Calculated properties

The recoil ejection of Mo from the surface of surface obtained by adding 3.6 N atoms per nm² to bare Mo(110) (Mo kicked along the outward surface normal with 11.49 eV, bonded by 10 Mo-Mo and 1 Mo-N bonds, 1.08 Å beneath the topmost atom, 0.84 nm² supercell, T = 0 K, single trajectory) was studied in r2SCAN molecular dynamics, where its force on Mo at 100.73 fs (positive back toward the surface) equals 2.75 eV/Å, its force on Mo at 131.6 fs (positive back toward the surface) equals 1.17 eV/Å, its force on Mo at 170.08 fs (positive back toward the surface) equals 0.64 eV/Å and its force on Mo at 226.22 fs (positive back toward the surface) equals 0.23 eV/Å.